First-principles data

1. ScTiB₄ in P6/mmm: WC (remark: doubtful: it includes the strain energy of another functional's geometry) formation energy -1.04 eV/atom
2. CuGaAl in F4̄3m: TPSS formation energy -0.10 eV/atom
3. LuCuGe in P6₃mc: r²SCAN+SOC formation energy -0.72 eV/atom
4. Na₂TiTeO₆ in R3̄: hybrid DFT (HSE06) formation energy -1.96 eV/atom
5. SrAl₂Ga₂S₇ in P1̄: optPBE-vdW (remark: doubtful: it includes the strain energy of another functional's geometry) formation energy -1.25 eV/atom
6. HfPt2S2Se4 in Cm: r²SCAN+SOC (remark: doubtful: it includes the strain energy of another functional's geometry) formation energy -0.82 eV/atom
7. Au₄CuSn₃ in Pmm2: r²SCAN+SOC formation energy -0.04 eV/atom
8. VMoSi₂Ge₂ in Cm: DFT (LDA) (remark: doubtful: it includes the strain energy of another functional's geometry) formation energy -0.36 eV/atom
9. TaMnCrS₆ in Cm: rVV10 formation energy -0.88 eV/atom
10. PbZn₃TeSSe₂ in Cm: DFT (r2SCAN) formation energy -0.64 eV/atom
11. WZrGe₂ in P6̄m2: vdW-DF3-opt2 formation energy -0.14 eV/atom
12. Ag₂PtPd in P4/mmm: DFT (r2SCAN) formation energy -0.02 eV/atom
13. Sr₂HfSe₄ in I4/mmm: r²SCAN+SOC formation energy -1.88 eV/atom
14. HgMg3S2Te2 in P3m1: DFT (r2SCAN) formation energy -1.03 eV/atom
15. NiCu₃Al₂ in Cmmm: DFT (PBEsol) formation energy -0.28 eV/atom
16. Mg₅ZrPd₃Zn₃ in Imm2: vdW-DF-cx (remark: doubtful: it includes the strain energy of another functional's geometry) formation energy -0.39 eV/atom
17. Li₂BaAsP in I4mm: MS-PBEl formation energy -0.91 eV/atom
18. Ti₅Nb₃ in P4/mmm: DFT (PBEsol) formation energy 0.06 eV/atom
19. Hf₂Mo₃Pt in R3̄m: PET-OMAD-S (machine-learned potential) formation energy -0.39 eV/atom
20. HfTaC₂ in Pmmn: DFT (LDA) (remark: doubtful: it includes the strain energy of another functional's geometry) formation energy -0.93 eV/atom
21. SnPb₃Ge₈ in Cm: hybrid DFT (HSE06) formation energy 0.17 eV/atom
22. Sn4S3Se in P4/mmm: DFT (PBEsol) formation energy -0.45 eV/atom
23. Heusler TiPd₂Sn in Fm3̄m: DFT (r2SCAN) formation energy -0.62 eV/atom
24. Cd4SbAs3Br4 in Cm: rVV10 formation energy -0.54 eV/atom
25. Sb₂Ga₂AlN₅ in R3m: DFT (r2SCAN) (remark: doubtful) formation energy -0.11 eV/atom
26. Ba₂SrMgAg₂ in I4/mmm: DFT (r2SCAN) formation energy -0.16 eV/atom
27. alpha-NaAlO2 in R-3m: SevenNet-0 (machine-learned potential) formation energy -2.58 eV/atom [experiment: NaAlO2 (Pna21): formation enthalpy = -1135.1 kJ/mol (298 K)]
28. Ba2ZnAgN in P4/mmm: SevenNet-0 (machine-learned potential) formation energy -0.33 eV/atom
29. Zr₂AlN in R3̄m: RPA@r²SCAN formation energy -1.11 eV/atom
30. Ta₂VSi₂Ge in Cmmm: DFT (PBEsol) formation energy -0.24 eV/atom
31. Ca₂PtNi₃ in R3̄m: PET-OMat-S (machine-learned potential) formation energy -0.44 eV/atom
32. Ge₁₃C in I4̄m2: rVV10 (remark: doubtful: it includes the strain energy of another functional's geometry) formation energy 0.23 eV/atom